DFT results

Task: estimate the vdW-DF2 result for the calcium lead telluride Ca4PbTe5 (I4/mmm).
Answer: effective mass of electrons 0.17 mₑ

Task: estimate the r²SCAN+rVV10 result for Cu substituting for Zn in ZnGeO3 (Pnma) (1 in 8).
Answer: ΔE_sub 2.3 eV

Q: What does vdW-DF-cx give for a sheet of GeSbTe3?
A: The DOS near EF (about ±0.4 eV) is 0.511 states/eV per atom.

Task: estimate the DFT-r2SCAN result for the (001) face of barite (BaSO4) (d_slab = 7.1 Å).
Answer: γ_surf 0.4 J m⁻²

Q: What does DFT-HSE06 give for NbCuAl (I4mm) (remark: doubtful: it includes the strain energy of another functional's geometry)?
A: The E_f is -0.3 eV per atom.

Task: estimate the DFT-HSE06 result for CsRbBr2F12 (R-3m).
Answer: enthalpy of mixing ΔH_mix from the R-3m end members CsBrF6 and RbBrF6 1.207 meV atom⁻¹

Task: estimate the MACE-MPA-0 (machine-learned potential) result for Pt2Pd8Sn (C2/m).
Answer: V/N 16 Å³ per atom

Task: estimate the DFT-HSE06 result for Ti3Fe5RuSiGe2 (Cm).
Answer: E_f -0.3 eV per atom

Task: estimate the DFT-r2SCAN result for silver on the mercury site (AgHg) in sodium mercury tin selenide Na2HgSnSe4 (I-4) (on 1 of 4 sublattice sites).
Answer: ΔE_sub 0.8 eV

Task: estimate the DFT-r2SCAN result for intermetallic Nb3Ni2 (I4/mmm).
Answer: lattice parameter along the a axis 3.204 angstrom and unit-cell parameter c 14.70 angstrom

Q: What does DFT-r2SCAN give for the intermetallic Hf6MnZn5(001) surface (Immm) (d_slab = 6.8 Å)?
A: The DOS near EF (about ±0.2 eV) is 1.088 states/eV per atom.

Task: estimate the r²SCAN+D3(BJ)-ATM result for the intermetallic WRu2Zn(110) surface (P4/mmm) (d_slab = 6.5 Å).
Answer: work function 4.9 eV

Q: What does DFT-HSE06 give for intermetallic TaAu4 (C2/m)?
A: The DOS near EF (about ±0.4 eV) is 0.504 states/eV per atom.

Q: What does PET-OMat-S (machine-learned potential) give for the intermetallic Ag7In3(100) surface (C2/m) (d_slab = 7.3 Å)?
A: The γ_surf is 0.6 J m⁻².

Q: What does DFT-r2SCAN give for the intermetallic La2Ni2Sn(100) surface (P4/mbm) (d_slab = 7.5 Å)?
A: The avg. NN distance rNN is 2.578 angstrom, the film thickness (nucleus to nucleus) is 6.535 angstrom and the minimum interatomic distance is 2.383 angstrom.

Task: estimate the DFT-HSE06 result for gallium on the zinc site (GaZn) in intermetallic Mg5Zn (R32) (on 1 of 8 sublattice sites).
Answer: ΔE_sub -0.2 eV

Q: What does DFT-HSE06 give for SnSi3 (P1)?
A: The median energy of optical excitations is 3.224 eV and the ΔH_mix from the P43212 end members Si and Sn is 100.4 meV atom⁻¹.

Task: estimate the DFT-HSE06 result for Sr2TeSe5 (Cmm2).
Answer: average distance between each Se atom and its closest neighbour 2.451 angstrom

Q: What does DFT-PBEsol give for Sb3Te2Se2 (C2/m)?
A: The V/N is 30 Å³ per atom.

Q: What does DFT-PBEsol give for the intermetallic Au3In2Bi(010) surface (Cmcm) (d_slab = 3.8 Å)?
A: The γ_surf is 0.6 J m⁻².

Q: What does DFT (LDA) give for the (100) surface of Mn3Ga2Al2 (C2/m) (4.0 Å film)?
A: The work function is 4.4 eV.

Q: What does DFT-PBEsol give for mercury on the cadmium site (HgCd) in MgCdSi2P4 (I-4) (on 1 of 4 sublattice sites)?
A: The calculated largest Eg near the Fermi energy is 1.356 eV and the calculated energy of the lowest unoccupied state relative to the highest occupied state is 1.356 eV.

Task: estimate the DFT-PBEsol result for BiSb3Te6 (Imm2).
Answer: E_f 0.0 eV per atom

Task: estimate the DFT-PBEsol result for a (110) film of Pd2Au8Ag (about 8 Å thick (on the ordered crystal's own axes)).
Answer: lattice parameter along the a axis 6.394 angstrom, unit-cell edge length b 7.534 angstrom, avg. NN distance rNN 2.763 angstrom and geometric thickness (center to center of the outermost atoms) 7.102 angstrom